Compound, Space group, Method, B0 [GPa]
In6AlAs6Sb, R3m, SevenNet-l3i5 (machine-learned potential), 49
Au3TaSeS3, R3m, hybrid DFT (HSE06), 34
BeZn3Se2S2, Cmm2, DFT (PBEsol), 75
Fe2PtCo6, C2/m, MACE-MPA-0 (machine-learned potential), 185